First-principles data

HSE06 + transition-state theory with r2SCAN prefactors run on oxygen vacancy in amorphous mixed In–Ga oxide, metal ratio In:Ga = 2:1, simulation cell of 180 atoms, sample ID 1 (remark: a learned potential made the glass; not checked against measurements) finished: log10 of the defect's diffusivity in cm²/s (charge +2, at 100 °C) = -17.3, log10 of the defect's diffusivity in cm²/s (charge +2, at 200 °C) = -13.8, log10 of the defect's diffusivity in cm²/s (charge +2, at 300 °C) = -11.5, log10 of the defect's diffusivity in cm²/s (charge +2, at 400 °C) = -9.9
r2SCAN + transition-state theory run on an O vacancy in amorphous InGaZnO4 (cooled at 270 K/ps), 168-atom sample no. 4 (remark: a learned potential made the glass; not checked against measurements; corrected for the glass's own relaxation) finished: log10 of the defect's diffusivity in cm²/s (at 100 °C, Fermi level at the conduction band minimum, with trapping at charge 0) = -25.7, log10 of the defect's diffusivity in cm²/s (at 200 °C, Fermi level at the conduction band minimum, with trapping at charge 0) = -20.5, log10 of the defect's diffusivity in cm²/s (at 300 °C, Fermi level at the conduction band minimum, with trapping at charge 0) = -17.2, log10 of the defect's diffusivity in cm²/s (at 400 °C, Fermi level at the conduction band minimum, with trapping at charge 0) = -14.8
HSE06 + transition-state theory with r2SCAN prefactors run on H at an interstitial site in amorphous In-Ga-Zn oxide (In:Ga:Zn = 5:1:3 at. ratio), simulation cell of 168 atoms, sample ID 5 (remark: a learned potential made the glass; the activation energy is too high, to judge by measurements) finished: log10 of the defect's diffusivity in cm²/s (charge +1, at 100 °C) = -22.5, log10 of the defect's diffusivity in cm²/s (charge +1, at 200 °C) = -17.7, log10 of the defect's diffusivity in cm²/s (charge +1, at 300 °C) = -14.6, log10 of the defect's diffusivity in cm²/s (charge +1, at 400 °C) = -12.4
DD-PBE0 + transition-state theory with r2SCAN prefactors run on V_O in a-Ga2O3, simulation cell of 180 atoms, sample ID 1 (remark: a learned potential made the glass; not checked against measurements; the highest saddle's energy is only estimated) finished: log10 of the defect's diffusivity in cm²/s (at 100 °C, Fermi level at the conduction band minimum, with trapping at charge 0) = -49.1, log10 of the defect's diffusivity in cm²/s (at 200 °C, Fermi level at the conduction band minimum, with trapping at charge 0) = -38.8, log10 of the defect's diffusivity in cm²/s (at 300 °C, Fermi level at the conduction band minimum, with trapping at charge 0) = -32.1, log10 of the defect's diffusivity in cm²/s (at 400 °C, Fermi level at the conduction band minimum, with trapping at charge 0) = -27.4
HISS + transition-state theory with r2SCAN prefactors run on hydrogen interstitial defect in a-In-Zn-O, In/Zn = 2/1, simulation cell of 168 atoms, sample ID 6 (remark: a learned potential made the glass; the activation energy is too high, to judge by measurements) finished: log10 of the defect's diffusivity in cm²/s (charge +1, at 100 °C) = -15.8, log10 of the defect's diffusivity in cm²/s (charge +1, at 200 °C) = -12.9, log10 of the defect's diffusivity in cm²/s (charge +1, at 300 °C) = -11.0, log10 of the defect's diffusivity in cm²/s (charge +1, at 400 °C) = -9.7
HSE06 (relaxed in HSE06) + transition-state theory with r2SCAN prefactors run on hydrogen interstitial defect in a-In-Ga-O, In/Ga = 1/5, simulation cell of 180 atoms, sample ID 8 (remark: a learned potential made the glass; the activation energy is too high, to judge by measurements) finished: log10 of the defect's diffusivity in cm²/s (charge +1, at 100 °C) = -18.3, log10 of the defect's diffusivity in cm²/s (charge +1, at 200 °C) = -14.5, log10 of the defect's diffusivity in cm²/s (charge +1, at 300 °C) = -12.1, log10 of the defect's diffusivity in cm²/s (charge +1, at 400 °C) = -10.5
HISS + transition-state theory with r2SCAN prefactors run on H at an interstitial site in amorphous In-Ga-Zn oxide (In:Ga:Zn = 5:1:6 at. ratio), mean over samples (remark: a learned potential made the glass; the activation energy is too high, to judge by measurements) finished: log10 of the defect's diffusivity in cm²/s (charge +1, at 100 °C) = -16.8, log10 of the defect's diffusivity in cm²/s (charge +1, at 200 °C) = -13.5, log10 of the defect's diffusivity in cm²/s (charge +1, at 300 °C) = -11.4, log10 of the defect's diffusivity in cm²/s (charge +1, at 400 °C) = -9.9
HSE06 (relaxed in HSE06) + transition-state theory with r2SCAN prefactors run on H at an interstitial site in amorphous In-Ga-Zn oxide (In:Ga:Zn = 1:1:2 at. ratio), simulation cell of 162 atoms, sample ID 2 (remark: a learned potential made the glass; the activation energy is too high, to judge by measurements) finished: log10 of the defect's diffusivity in cm²/s (charge +1, at 100 °C) = -16.6, log10 of the defect's diffusivity in cm²/s (charge +1, at 200 °C) = -13.6, log10 of the defect's diffusivity in cm²/s (charge +1, at 300 °C) = -11.8, log10 of the defect's diffusivity in cm²/s (charge +1, at 400 °C) = -10.4
HSE06 + transition-state theory with r2SCAN prefactors run on O vacancy in amorphous In–Ga–Zn–O with a cation ratio In:Ga:Zn of 2:1:3, simulation cell of 162 atoms, sample ID 2 (remark: a learned potential made the glass; not checked against measurements; corrected for the glass's own relaxation) finished: log10 of the defect's diffusivity in cm²/s (charge +2, at 100 °C) = -12.7, log10 of the defect's diffusivity in cm²/s (charge +2, at 200 °C) = -10.1, log10 of the defect's diffusivity in cm²/s (charge +2, at 300 °C) = -8.4, log10 of the defect's diffusivity in cm²/s (charge +2, at 400 °C) = -7.3
DD-PBE0 + transition-state theory with r2SCAN prefactors run on H at an interstitial site in a-In2O3, simulation cell of 180 atoms, sample ID 4 (remark: a learned potential made the glass; the activation energy is too high, to judge by measurements) finished: log10 of the defect's diffusivity in cm²/s (charge +1, at 100 °C) = -18.7, log10 of the defect's diffusivity in cm²/s (charge +1, at 200 °C) = -15.0, log10 of the defect's diffusivity in cm²/s (charge +1, at 300 °C) = -12.5, log10 of the defect's diffusivity in cm²/s (charge +1, at 400 °C) = -10.8
r2SCAN + transition-state theory run on H at an interstitial site in amorphous In-Ga-Zn oxide (In:Ga:Zn = 1:2:1 at. ratio), simulation cell of 171 atoms, sample ID 3 (remark: a learned potential made the glass; the activation energy is too high, to judge by measurements) finished: log10 of the defect's diffusivity in cm²/s (charge +1, at 100 °C) = -18.2, log10 of the defect's diffusivity in cm²/s (charge +1, at 200 °C) = -14.6, log10 of the defect's diffusivity in cm²/s (charge +1, at 300 °C) = -12.2, log10 of the defect's diffusivity in cm²/s (charge +1, at 400 °C) = -10.5
HISS + transition-state theory with r2SCAN prefactors run on oxygen vacancy in amorphous mixed Ga–Zn oxide, metal ratio Ga:Zn = 2:1, simulation cell of 168 atoms, sample ID 7 (remark: a learned potential made the glass; not checked against measurements; the highest saddle's energy is only estimated; corrected for the glass's own relaxation) finished: log10 of the defect's diffusivity in cm²/s (charge +2, at 100 °C) = -30.3, log10 of the defect's diffusivity in cm²/s (charge +2, at 200 °C) = -24.2, log10 of the defect's diffusivity in cm²/s (charge +2, at 300 °C) = -20.2, log10 of the defect's diffusivity in cm²/s (charge +2, at 400 °C) = -17.4
HSE06 + transition-state theory with r2SCAN prefactors run on oxygen vacancy in amorphous mixed In–Zn oxide, metal ratio In:Zn = 1:2, mean over samples (remark: a learned potential made the glass; not checked against measurements) finished: log10 of the defect's diffusivity in cm²/s (at 100 °C, Fermi level at the conduction band minimum, with trapping at charge 0) = -17.5, log10 of the defect's diffusivity in cm²/s (at 200 °C, Fermi level at the conduction band minimum, with trapping at charge 0) = -14.0, log10 of the defect's diffusivity in cm²/s (at 300 °C, Fermi level at the conduction band minimum, with trapping at charge 0) = -11.8, log10 of the defect's diffusivity in cm²/s (at 400 °C, Fermi level at the conduction band minimum, with trapping at charge 0) = -10.3
r2SCAN + transition-state theory run on O vacancy in amorphous In–Ga–Zn–O with a cation ratio In:Ga:Zn of 1:3:2, simulation cell of 168 atoms, sample ID 1 (remark: a learned potential made the glass; not checked against measurements; corrected for the glass's own relaxation) finished: log10 of the defect's diffusivity in cm²/s (charge +2, at 100 °C) = -21.2, log10 of the defect's diffusivity in cm²/s (charge +2, at 200 °C) = -17.0, log10 of the defect's diffusivity in cm²/s (charge +2, at 300 °C) = -14.3, log10 of the defect's diffusivity in cm²/s (charge +2, at 400 °C) = -12.5
HSE06 + transition-state theory with r2SCAN prefactors run on O vacancy in amorphous In–Ga–Zn–O with a cation ratio In:Ga:Zn of 4:1:1, simulation cell of 174 atoms, sample ID 3 (remark: a learned potential made the glass; not checked against measurements) finished: log10 of the defect's diffusivity in cm²/s (at 100 °C, Fermi level at the conduction band minimum, with trapping at charge 0) = -15.9, log10 of the defect's diffusivity in cm²/s (at 200 °C, Fermi level at the conduction band minimum, with trapping at charge 0) = -13.0, log10 of the defect's diffusivity in cm²/s (at 300 °C, Fermi level at the conduction band minimum, with trapping at charge 0) = -11.1, log10 of the defect's diffusivity in cm²/s (at 400 °C, Fermi level at the conduction band minimum, with trapping at charge 0) = -9.9
r2SCAN + transition-state theory run on hydrogen interstitial defect in a-In-Zn-O, In/Zn = 1/5, simulation cell of 150 atoms, sample ID 4 (remark: a learned potential made the glass; the activation energy is too high, to judge by measurements) finished: log10 of the defect's diffusivity in cm²/s (charge +1, at 100 °C) = -16.1, log10 of the defect's diffusivity in cm²/s (charge +1, at 200 °C) = -13.3, log10 of the defect's diffusivity in cm²/s (charge +1, at 300 °C) = -11.5, log10 of the defect's diffusivity in cm²/s (charge +1, at 400 °C) = -10.3